DFT results

When *AlH3F + *RuF4 → *RuHF4 + *AlH2F on Al-terminated RuAl(100) is calculated with r2SCAN+rVV10//rev-vdW-DF2 (remark: the same calculation in rev-vdW-DF2 missed its lab check; the barrier may be too low, as DFT didn't follow the whole path), the activation barrier with respect to the separately adsorbed reactants is 1.94 eV.
We ran PBE0-D3(BJ)//ωB97X-D3(BJ) on gas-phase MoSCl3 fragmenting into MoSCl2 and atomic chlorine (remark: not checked against measurements) and found that its 0 K bond dissociation energy is 3.39 eV.
When aluminum (Al) (Fm-3m, No. 225) (under uniaxial tension along [100], all other stress components relaxed) is calculated with r2SCAN (remark: past the first instability in r2SCAN), the E_strain at tensile strain ε = 35% is 348.7 meV/atom and the E_strain at tensile strain ε = 37.5% is 382.6 meV/atom.
We ran RPBE on rescaled r2SCAN geometries on a C interstitial defect in iridium monosilicide (IrSi) (Pnma, No. 62) (energetically preferred site, surrounded by 3 Ir and 2 Si, C chemical potential from diamond) (remark: not checked against measurements) and found that its heat of solution without zero-point correction is 2.35 eV.